Simulation summary

Calculations on Sb substituting for Se (site 4 of 5) in Sn4Ge4S3Se5 (Pm) (1 in 10) with DD-RSH-CAM (remark: doubtful) yield a net spin moment of the cell of 0.250 μB and a largest spin moment on one atom of 0.047 μB.

With DSH, we obtain for O-site Cl (ClO) (next to 2 Sc) in La$_3$ScO$_6$ (No. 38) (site fraction 1/18) a net spin moment of the cell of 1 μB and a largest spin moment on one atom of 0.142 μB.

With r²SCAN+rVV10, we obtain for Ti substituting for V in CaV2O6 (C2/c) (1 in 8) a net spin moment of the cell of 1 μB and a largest spin moment on one atom of 0.789 μB.

Calculations on Ta-site Mn (MnTa) (site 3 of 3) in HfTa$_5$C$_6$ (No. 12) (site fraction 1/15) with r2SCAN (remark: doubtful) yield a net spin moment of the cell of 3.702 μB and a largest spin moment on one atom of 3.400 μB.

With LAK, we obtain for a neutral Li vacancy in Li2HgBr4 (P-42m) (28-atom cell) a net spin moment of the cell of 1 μB and a largest spin moment on one atom of 0.151 μB.

With r2SCAN, we obtain for a neutral Ba vacancy defect (VBa) (site 1 of 2) in ordered Ba$_{0.5}$Sr$_{0.25}$Ca$_{0.25}$O (No. 10) (32-atom simulation cell) a net spin moment of the cell of 2 μB and a largest spin moment on one atom of 0.450 μB.

Calculations on a neutral O interstitial in MgNiF5 (C2/c) (28-atom cell) with r2SCAN (remark: not the ground state) yield a net spin moment of the cell of 4 μB and a largest spin moment on one atom of 0.928 μB.

Calculations on a neutral In-on-Cu antisite in Cu2InO4 (I41/a) (28-atom cell) with HSE12s yield a net spin moment of the cell of 4 μB and a largest spin moment on one atom of 0.769 μB.

Calculations on a neutral Zr vacancy defect (VZr) in a sheet of ZrF$_4$ (40-atom simulation cell) with r2SCAN yield a net spin moment of the cell of 4 μB and a largest spin moment on one atom of 0.478 μB.

With vdW-DF2, we obtain for neutral antisite Co on the Re sublattice in Ba2CoReO6 (Fm-3m) (40 atoms/cell) (remark: not the ground state) a net spin moment of the cell of 12 μB and a largest spin moment on one atom of 2.290 μB.

With PBEsol0, we obtain for a neutral vacancy (VC) (site 3 of 4) in M-carbon (C) (32-atom simulation cell) a net spin moment of the cell of 2 μB and a largest spin moment on one atom of 0.447 μB.

Calculations on Zn-site Ta (TaZn) in chalcopyrite-type ZnSnSb$_2$ (site fraction 1/8) with r2SCAN (remark: doubtful: the moment doesn't fit the electron count, so bands are partly filled on this k-mesh) yield a net spin moment of the cell of 1.667 μB and a largest spin moment on one atom of 0.931 μB.

With MS1, we obtain for neutral Cu on the Si site (CuSi) (site 1 of 2) in CuGaSi$_2$O$_6$ (No. 146) (40-atom simulation cell) (remark: doubtful: the moment doesn't fit the electron count, so bands are partly filled on this k-mesh) a net spin moment of the cell of 2.433 μB and a largest spin moment on one atom of 0.678 μB.

Calculations on Cu substituting for Mg in Rb2MgZn2Se4 (C2/m) (1 in 4) with r2SCAN yield a net spin moment of the cell of 1 μB and a largest spin moment on one atom of 0.359 μB.

Calculations on Si-site Au (AuSi) in β-Y$_2$Si$_2$O$_7$ (No. 12) (site fraction 1/6) with r2SCAN yield a net spin moment of the cell of 1 μB and a largest spin moment on one atom of 0.490 μB.

With r2SCAN, we obtain for a neutral Ta-on-Li antisite in LiTaCoAl (F-43m) (32-atom cell) a net spin moment of the cell of 2 μB and a largest spin moment on one atom of 0.637 μB.

Calculations on Hg-site Pt (PtHg) in β-HgS (site fraction 1/16) with r²SCAN+rVV10 yield a net spin moment of the cell of 2.074 μB and a largest spin moment on one atom of 0.788 μB.

With r²SCAN+rVV10, we obtain for Cl substituting for F in rutile NiF2 (P42/mnm) (1 in 16) a net spin moment of the cell of 0.000 μB and a largest spin moment on one atom of 1.748 μB.

Calculations on Pd-site Ir (IrPd) in ZrPd$_2$O$_6$ (No. 162) (site fraction 1/6) with r2SCAN yield a net spin moment of the cell of 1 μB and a largest spin moment on one atom of 0.523 μB.

With mBEEF, we obtain for Ga-site Sn (SnGa) in chalcopyrite CuGaS$_2$ (site fraction 1/8) (remark: doubtful) a net spin moment of the cell of 0.111 μB and a largest spin moment on one atom of 0.024 μB.

Calculations on Ti substituting for Cr in RbCdCrCl6 (P312) (1 in 6) with r2SCAN yield a net spin moment of the cell of 16 μB and a largest spin moment on one atom of 2.829 μB.

Calculations on a neutral Zn vacancy defect (VZn) (site 3 of 4) in Mg$_3$Zn$_4$S$_2$Se$_5$ (No. 160) (42-atom simulation cell) with r2SCAN (remark: doubtful: the moment doesn't fit the electron count, so bands are partly filled on this k-mesh) yield a net spin moment of the cell of 1.747 μB and a largest spin moment on one atom of 0.302 μB.

With mBJ, we obtain for Cs-site Sr (SrCs) in Cs$_2$PtF$_6$ (No. 164) (x_Sr = 16.7%) a net spin moment of the cell of 1 μB and a largest spin moment on one atom of 0.211 μB.

With r²SCAN+D3(BJ), we obtain for Ca-site Ta (TaCa) in davemaoite (CaSiO$_3$) (No. 221) (site fraction 1/8) a net spin moment of the cell of 2.926 μB and a largest spin moment on one atom of 1.959 μB.